Computed values

| Formula | Space group | Theory | Energy of formation [eV per atom] |
|---|---|---|---|
| TiNbGe₄ | F222 | PET-OMAD-S (machine-learned potential) | -0.5 |